Computed values

Task: estimate the r²SCAN result for YMgNi [P-62m].
Answer: cell volume per atom 20.0 Å³/atom

Q: What does r²SCAN give for LaMg11Cu [C2/m]?
A: The intensity reflection coefficient at 450 nm is 72 %, the intensity reflection coefficient at 550 nm is 75 %, the intensity reflection coefficient at 633 nm is 78 % and the intensity reflection coefficient at 650 nm is 78 %.